Calculated properties

With ωB97M-V//ωB97X-D3(BJ), we obtain for the gas-phase DEA reaction SnF(NH₂) + e⁻ → Sn(NH₂)⁻ + F (remark: not checked against measurements) a thermodynamic threshold (T = 0 K) of 4.72 eV. Calculations on the gas-phase DEA reaction GeH₂F + e⁻ → GeHF⁻ + H with PBE0-D3(BJ)//ωB97X-D3(BJ) (remark: not checked against measurements) yield a thermodynamic threshold (T = 0 K) of 0.84 eV. With CCSD(T)//ωB97X-D3(BJ), we obtain for the gas-phase dissociative ionization e⁻ + CF3COF → CF3CO + F⁺ + 2 e⁻ (parent molecule: trifluoroacetyl fluoride) a thermodynamic threshold (T = 0 K) of 22.38 eV. With CCSD(T)//ωB97X-D3(BJ), we obtain for the dissociation of an isolated IrOCl molecule into IrCl and O⁻ upon capture of a free electron (remark: not checked against measurements; some of this molecule's thresholds have a large triples correction; spin-contaminated) a thermodynamic threshold (T = 0 K) of 4.11 eV. With r²SCAN-D4//ωB97X-D3(BJ), we obtain for the gas-phase dissociative ionization e⁻ + SiH2ClBr → SiH2Cl⁺ + Br + 2 e⁻ (remark: not checked against measurements) a thermodynamic threshold (T = 0 K) of 11.94 eV. With r²SCAN-D4//ωB97X-D3(BJ), we obtain for the gas-phase dissociative ionization e⁻ + 4-MeOC6H4NH2 → C7H7O (SMILES COc1cc[c]cc1) + NH2⁺ + 2 e⁻ (parent molecule: 4-methoxyaniline) a thermodynamic threshold (T = 0 K) of 15.23 eV. With r²SCAN-D4//ωB97X-D3(BJ), we obtain for the gas-phase dissociative ionization e⁻ + MoO2EtCl → MoO2Cl + C2H5⁺ + 2 e⁻ (remark: not checked against measurements) a thermodynamic threshold (T = 0 K) of 11.06 eV. Calculations on the ionizing collision of an electron with a free AlH₂(SH) molecule producing AlH(SH) + H⁺ + 2e with r²SCAN-D4//ωB97X-D3(BJ) (remark: not checked against measurements) yield a thermodynamic threshold (T = 0 K) of 16.98 eV. Calculations on electron-attachment-induced dissociation of gaseous AuCl into Au⁻ and a neutral chlorine atom with ωB97M-V//ωB97X-D3(BJ) (remark: not checked against measurements; unsure, as CCSD(T) disagrees) yield a thermodynamic threshold (T = 0 K) of 1.09 eV. Calculations on the gas-phase dissociative ionization e⁻ + TiCl4(SMe2) → TiCl3(SMe2)⁺ + Cl + 2 e⁻ with B2GP-PLYP-D3(BJ)//ωB97X-D3(BJ) (remark: not checked against measurements) yield a thermodynamic threshold (T = 0 K) of 10.39 eV. With CCSD(T)//ωB97X-D3(BJ), we obtain for the gas-phase dissociative ionization e⁻ + AlCl2(NMe2) → AlCl2 + NMe2⁺ + 2 e⁻ (remark: not checked against measurements; a ground state's spin is unsure; the ion is taken intact, though it has a lower isomer) a thermodynamic threshold (T = 0 K) of 13.02 eV. Calculations on the gas-phase ion-pair formation e⁻ + Sn(OH)(OiPr) → Sn(OiPr)⁺ + OH⁻ + e⁻ with PBE0-D3(BJ)//ωB97X-D3(BJ) (remark: not checked against measurements) yield a thermodynamic threshold (T = 0 K) of 8.71 eV. With B2GP-PLYP-D3(BJ)//ωB97X-D3(BJ), we obtain for the gas-phase dissociative electron attachment e⁻ + SiH3(OtBu) → SiH2(OtBu)⁻ + H (remark: not checked against measurements) a thermodynamic threshold (T = 0 K) of 2.72 eV. Calculations on the ionizing collision of an electron with a free CHF₂Br molecule producing CHFBr + F⁺ + 2e with B2GP-PLYP-D3(BJ)//ωB97X-D3(BJ) (remark: this method's mean absolute error is over its lab check's limit) yield a thermodynamic threshold (T = 0 K) of 22.30 eV. Calculations on the gas-phase dissociative electron attachment e⁻ + TeH(OEt) → TeH + OEt⁻ with B2GP-PLYP-D3(BJ)//ωB97X-D3(BJ) (remark: not checked against measurements) yield a thermodynamic threshold (T = 0 K) of 0.42 eV. Calculations on the gas-phase dissociative electron attachment e⁻ + GeHFCl → GeHCl⁻ + F with ωB97M-V//ωB97X-D3(BJ) (remark: not checked against measurements) yield a thermodynamic threshold (T = 0 K) of 2.51 eV. With r²SCAN-D4//ωB97X-D3(BJ), we obtain for the gas-phase dissociative ionization e⁻ + IrCp(PF3) → Ir(PF3) + Cp⁺ + 2 e⁻ (remark: not checked against measurements; a ground state's spin is unsure) a thermodynamic threshold (T = 0 K) of 11.48 eV. With ωB97M-V//ωB97X-D3(BJ), we obtain for the gas-phase dissociative electron attachment e⁻ + MoO(NH2) → Mo(NH2)⁻ + O (remark: not checked against measurements) a thermodynamic threshold (T = 0 K) of 5.81 eV. With B2GP-PLYP-D3(BJ)//ωB97X-D3(BJ), we obtain for the gas-phase dissociative ionization e⁻ + SiCl2(NCMe) → SiCl(NCMe) + Cl⁺ + 2 e⁻ (NCMe: acetonitrile) (remark: not checked against measurements) a thermodynamic threshold (T = 0 K) of 17.00 eV. With r²SCAN-D4//ωB97X-D3(BJ), we obtain for the gas-phase ion-pair formation e⁻ + RhOBr → RhO⁺ + Br⁻ + e⁻ (remark: not checked against measurements) a thermodynamic threshold (T = 0 K) of 8.54 eV. With PBE0-D3(BJ)//ωB97X-D3(BJ), we obtain for ion-pair dissociation of gaseous Ni(N₂) into Ni⁻ and N₂⁺ by electron impact (remark: not checked against measurements) a thermodynamic threshold (T = 0 K) of 15.02 eV. With CCSD(T)//ωB97X-D3(BJ), we obtain for the gas-phase dissociative ionization e⁻ + HfCl3(NHMe) → HfCl3⁺ + NHMe + 2 e⁻ (remark: not checked against measurements) a thermodynamic threshold (T = 0 K) of 12.24 eV. Calculations on the gas-phase dissociative ionization e⁻ + SnFBr2 → SnFBr⁺ + Br + 2 e⁻ with B2GP-PLYP-D3(BJ)//ωB97X-D3(BJ) (remark: not checked against measurements) yield a thermodynamic threshold (T = 0 K) of 11.36 eV. Calculations on the gas-phase dissociative electron attachment e⁻ + GaMe(NCO) → GaMe + NCO⁻ with ωB97M-V//ωB97X-D3(BJ) (remark: not checked against measurements) yield a thermodynamic threshold (T = 0 K) of -0.68 eV. Calculations on ZrCl₄⁻ formation by DEA to ZrCl₄(py) with loss of pyridine in the gas phase (py: pyridine) with PBE0-D3(BJ)//ωB97X-D3(BJ) (remark: not checked against measurements) yield a thermodynamic threshold (T = 0 K) of -0.63 eV. With r²SCAN-D4//ωB97X-D3(BJ), we obtain for the gas-phase dissociative electron attachment e⁻ + InMeCl → InMe + Cl⁻ (remark: not checked against measurements) a thermodynamic threshold (T = 0 K) of -0.59 eV. Calculations on the dissociation of an isolated LaI₂ molecule into LaI and I⁻ upon capture of a free electron with PBE0-D3(BJ)//ωB97X-D3(BJ) (remark: not checked against measurements; a ground state's spin is unsure) yield a thermodynamic threshold (T = 0 K) of 0.85 eV. Calculations on the dissociation of an isolated BiCl₂ molecule into BiCl and Cl⁻ upon capture of a free electron with PBE0-D3(BJ)//ωB97X-D3(BJ) (remark: not checked against measurements) yield a thermodynamic threshold (T = 0 K) of -0.74 eV. With PBE0-D3(BJ)//ωB97X-D3(BJ), we obtain for the gas-phase ion-pair formation e⁻ + GaMe2(iBu) → GaMe2⁻ + iBu⁺ (rearranged) + e⁻ (remark: not checked against measurements) a thermodynamic threshold (T = 0 K) of 8.52 eV. Calculations on the gas-phase dissociative electron attachment e⁻ + P(tBu) → P + tBu⁻ with B2GP-PLYP-D3(BJ)//ωB97X-D3(BJ) (remark: not checked against measurements) yield a thermodynamic threshold (T = 0 K) of 2.51 eV. With ωB97M-V//ωB97X-D3(BJ), we obtain for the gas-phase dissociative ionization e⁻ + Rh(thd) → Rh + thd⁺ (rearranged) + 2 e⁻ (thd: 2,2,6,6-tetramethyl-3,5-heptanedionato) (remark: not checked against measurements; a ground state's spin is unsure; spin-contaminated; an atom's spin-orbit lowering may be too small) a thermodynamic threshold (T = 0 K) of 9.57 eV. With ωB97M-V//ωB97X-D3(BJ), we obtain for the gas-phase ion-pair formation e⁻ + HfCpF3 → HfCpF2⁺ + F⁻ + e⁻ (remark: not checked against measurements) a thermodynamic threshold (T = 0 K) of 10.11 eV.